DFT results

compound  symmetry  functional  anisotropic Eliashberg Tc (r2SCAN) [K]
Hf5TaC4 (hafnium tantalum carbide)  No. 12  anisotropic Eliashberg theory in r²SCAN  2.5
Lu3SeS2  No. 164  anisotropic Eliashberg theory in r²SCAN  6.0